DFT results

PBE predicts that MgZn2O3 in Cm ((001) in-plane biaxial strain of -1%) has an effective mass of electrons of 0.22 m0.

PBEsol predicts that a freestanding sheet of Hf2SnS3Se3 has an effective mass of electrons of 0.37 m0.

PBE gives LuGaAl2O6 in R3 (+1.2% biaxial strain in the (10-10) plane) an effective mass of electrons of 0.36 m0.

PBE predicts that ZrGe3O8 in C222 (+1% biaxial strain in (001), no Poisson relaxation) has an effective mass of electrons of 0.37 m0.

PBEsol predicts that MgSnGe2O7 in C2 has an effective mass of electrons of 0.29 m0.

mBJ gives CaZn3O4 in Amm2 ((010) in-plane biaxial strain of -1%) an effective mass of electrons of 0.41 m0.

PBE gives AgTlTe in Pnma ((001) in-plane biaxial strain of +1.6%) an effective mass of electrons of 0.18 m0.

r2SCAN predicts that NaLaZr2O6 in P4/mmm (pressure: 8 GPa) has an effective mass of electrons of 0.61 m0.

PBE predicts that ordered In0.5Ga0.5N in Cm (uniaxial strain ε = -1.5% along [100]) has an effective mass of electrons of 0.05 m0.

GLLB-SC gives Au2O3 in Fdd2 an effective mass of electrons of 0.98 m0.

r2SCAN gives 4H-GeC ((0001) in-plane biaxial strain of -1%) an effective mass of electrons of 0.37 m0.

vdW-DF predicts that ordered CuCl0.25I0.75 in Cm (pressure: 0.5 GPa) has an effective mass of electrons of 0.22 m0.

PBE predicts that willemite-II Si3N4 (uniaxial strain ε = +2.4% along [001]) (remark: doubtful: the k-points may have missed a band edge, or a crossing of bands) has an effective mass of electrons of 0.79 m0. As measured, Si3N4 (amorphous) has an electron mass of 0.5 m_e (film, approximate value).

PBE gives CdZn4Te5 in I-4m2 an effective mass of electrons of 0.07 m0.

PBEsol predicts that ScNbO4 in P-4m2 (at 8 GPa) (remark: doubtful) has an effective mass of electrons of 0.60 m0.

WC gives cubic GeTiO3 (remark: doubtful) an effective mass of electrons of 0.28 m0.

mBJ gives ordered InP0.5Sb0.5 in P-4m2 an effective mass of electrons of 0.05 m0.

GFN1-xTB (tight binding) gives ordered W0.25Mo0.75S2 in P-6m2 ((0001) in-plane biaxial strain of -2%) (remark: doubtful: it relaxed to a cell whose proportions differ from the given one's by over 8%) an effective mass of electrons of 1.21 m0.

LDA gives Al2GaAs3 in I-4m2 ((110) in-plane biaxial strain of +3%) an effective mass of electrons of 0.07 m0.

PBE+D3 predicts that CsLiZnF4 in P4/mmm has an effective mass of electrons of 0.53 m0.

LDA (VWN) gives Lu2Ge2O5 in P-3m1 an effective mass of electrons of 0.36 m0.

MS2 predicts that Mg3CdZn2S6 in P3m1 (lattice parameters set to Mg3CdZn2Se6 values) has an effective mass of electrons of 0.20 m0.

PBEsol gives InP2N3 in Cm an effective mass of electrons of 0.27 m0.

PBEsol gives Pb2Ge3C5 in C2 (lattice parameters set to Pb2Si3C5 values) an effective mass of electrons of 0.34 m0.

r2SCAN gives MgGeAs2 in I-42d (lattice parameters set to CdGeAs2 values) an effective mass of electrons of 0.09 m0.

r2SCAN predicts that Ga2Se3 in P6122 (pressure: 6 GPa) has an effective mass of electrons of 0.34 m0.

PBEsol+D3 predicts that ordered SnS0.75Se1.25 in Cm (remark: doubtful) has an effective mass of electrons of 0.30 m0.

r2SCAN gives Sr2ScTaO6 in P4/mmm (remark: doubtful) an effective mass of electrons of 0.46 m0.

PBEsol gives CdMgSTe in R3m an effective mass of electrons of 0.14 m0.

PBEsol predicts that GaScO3 in R3c (lattice parameters set to GaAlO3 values) has an effective mass of electrons of 2.05 m0.

LDA gives MgHg2S3 in Pmn21 an effective mass of electrons of 0.08 m0.

PBE+D3(BJ) predicts that MoSSe in P-6m2 ((0001) in-plane biaxial strain of +1%) has an effective mass of electrons of 0.61 m0.